Simulation summary

rock salt BaTe in #225 by HSEsol+SOC → theoretical band gap 1.86 eV
akimotoite (MgSiO3) in #148 by r2SCANh → theoretical widest gap near the Fermi level 8.034 eV, theoretical gap between filled and empty levels 8.034 eV [observed: MgSiO3 (enstatite, Pbca): band gap = 8.8 eV (300 K, normal-incidence specular reflectance)]
Hf3TaRu2 in P4/mmm, neutral Ta vacancy, 24-atom cell by vdW-DF2 → density of states within about 0.4 eV of the Fermi level 0.644 states/eV per atom
Nb4InC2Bi in P-6m2 by DFT-PBEsol → lowest optical phonon at the zone centre (negative if imaginary) 64.42 cm⁻¹
Mg3IrGa3Ge2 in #157, Sb_Ge, 1 in 6 by vdW-DF2 → density of states within about 0.4 eV of the Fermi level 0.317 states/eV per atom
Ca2PtAu in #38, (010) face, 5.8 Å film by r2SCAN+SOC (remark: doubtful: it includes the strain energy of another functional's geometry) → surface energy 1.00 J/m²
HfZrAsP in #164, P_As (q = 0), 32-atom cell by DFT-r2SCAN → mean outward shift of the defect site's first shell of neighbours -0.045 Å, largest shift of a host atom 0.050 Å
Hf3Sn2S7Se3 in #156 by B3PW91 → theoretical widest gap near the Fermi level 1.576 eV, theoretical gap between filled and empty levels 1.576 eV
TiNbPdZn in #99, (110) face, 7.9 Å film by DFT-HSE06 → work function 4.07 eV
Co3Ni in #59, (100) face, 4.0 Å film by HSE12s (remark: doubtful: the cells may be in different spin or electronic states, so their differences needn't come from the stated change) → net magnetic moment 1.78 μB per atom
Rh2PdSb in #139, v_Rh (q = 0), 32-atom cell, from the pure elements by DFT-r2SCAN → formation energy 0.18 eV
Y5SnS4 in #87, Br_S, 1 in 12 by DFT-PBEsol → substitution energy 1.67 eV